Simulation summary

| Formula | Space group | System | Functional | Remark | Result |
|---|---|---|---|---|---|
| W | Im3̄m, cubic | uniaxial deformation normal to the (100) planes, Poisson effect suppressed | GGA-PBEsol | past the first instability in r2SCAN | true tensile stress at 18% strain 49.9 GPa; true tensile stress at 21% strain 52.3 GPa; true tensile stress at 24% strain 53.9 GPa; true tensile stress at 27% strain 54.7 GPa; true tensile stress at 30% strain 54.7 GPa; true tensile stress at 33% strain 54.2 GPa |
| AlN | P6₃mc, hexagonal | ordered alloy with calcium at a site fraction x = 1/8 on the aluminum sublattice, wurtzite structure, neutral Al7CaN8 cell of symmetry Cm, in tension along [0001], other stresses relaxed | RPBE | the cell distorts with no load, and only one orientation of that was followed | true tensile stress at 11.2% strain 24.4 GPa; true tensile stress at 11.9% strain 24.5 GPa |
| SiO₂ | P3₁21, trigonal | α-quartz structure, uniaxial strain perpendicular to the (0001) plane, in-plane lattice parameters fixed | GGA-PBEsol | - | true tensile stress at 12% strain 13.6 GPa; true tensile stress at 15% strain 19.4 GPa; true tensile stress at 18% strain 25.0 GPa; true tensile stress at 21% strain 30.4 GPa; true tensile stress at 24% strain 35.4 GPa; true tensile stress at 27% strain 40.1 GPa |
| Si | Fd-3m | ordered alloy with Mg on 1 of 16 Si sites, neutral Si15Mg cell of symmetry F-43m, in tension along [111], other stresses relaxed | GGA-PBEsol | the structure may change to another form before the highest stress | true tensile stress at 2.5% strain 1.72 GPa; true tensile stress at 2.8% strain 2.06 GPa; true tensile stress at 3.1% strain 2.39 GPa; true tensile stress at 3.8% strain 3.11 GPa; true tensile stress at 5% strain 4.52 GPa; true tensile stress at 7.5% strain 7.28 GPa |
| Ru | Fm-3m | in tension along [100], other stresses relaxed | GGA-PBEsol | past the first instability in r2SCAN | true tensile stress at 22.5% strain 51.6 GPa; true tensile stress at 25% strain 51.5 GPa; true tensile stress at 27.5% strain 51.2 GPa; true tensile stress at 30% strain 50.8 GPa; true tensile stress at 32.5% strain 49.3 GPa |
| MoSi₂ | I4/mmm, tetragonal | C11b-type, stress-relaxed [001] tensile test, constant hydrostatic P = 4 GPa, stress and strain referenced to the unstretched crystal at P | RPBE | - | true tensile stress at 1% strain 4.61 GPa; true tensile stress at 2.5% strain 10.8 GPa; true tensile stress at 5% strain 19.3 GPa; true tensile stress at 7.5% strain 25.6 GPa; true tensile stress at 10% strain 30.2 GPa |
| Al | Fm3̄m, cubic | stretched along [111] with all other stress components relaxed to a constant 8 GPa hydrostatic pressure, stress and strain in excess of their hydrostatic values | GGA-PBEsol | past the first instability in r2SCAN | true tensile stress at 20% strain 17.1 GPa; true tensile stress at 22.5% strain 17.9 GPa; true tensile stress at 25% strain 18.6 GPa; true tensile stress at 27.5% strain 19.1 GPa; true tensile stress at 30% strain 19.4 GPa; true tensile stress at 32.5% strain 19.6 GPa |
| GaN | P63mc | ordered alloy with Al on 1 of 6 Ga sites, wurtzite structure, neutral Ga5AlN6 cell of symmetry P31m, in tension along [0001], other stresses relaxed | r²SCAN | - | true tensile stress at 1% strain 3.66 GPa; true tensile stress at 2.5% strain 9.17 GPa; true tensile stress at 5% strain 17.7 GPa; true tensile stress at 7.5% strain 25.4 GPa; true tensile stress at 10% strain 31.6 GPa; true tensile stress at 12.5% strain 35.3 GPa |
| GaAs | F-43m | in uniaxial strain normal to (100), lateral lattice held | r²SCAN | - | true tensile stress at 1.2% strain 1.38 GPa; true tensile stress at 3% strain 3.37 GPa; true tensile stress at 6% strain 6.46 GPa; true tensile stress at 9% strain 9.26 GPa; true tensile stress at 12% strain 11.8 GPa; true tensile stress at 15% strain 14.0 GPa |
| HfO₂ | P2₁/c, monoclinic | laterally constrained uniaxial deformation normal to (100), baddeleyite structure, a < b < c, monoclinic angle β = 100° | RPBE | - | true tensile stress at 1.2% strain 4.03 GPa; true tensile stress at 3% strain 9.88 GPa; true tensile stress at 4.5% strain 14.3 GPa; true tensile stress at 6% strain 18.2 GPa; true tensile stress at 7.5% strain 21.0 GPa; true tensile stress at 7.9% strain 21.2 GPa |
| C | P63/mmc | graphitic structure, in tension along [0001], other stresses relaxed | optB88-vdW | - | true tensile stress at 1% strain 0.38 GPa; true tensile stress at 2.5% strain 0.86 GPa; true tensile stress at 5% strain 1.46 GPa; true tensile stress at 7.5% strain 1.89 GPa; true tensile stress at 10% strain 2.14 GPa; true tensile stress at 11.2% strain 2.23 GPa |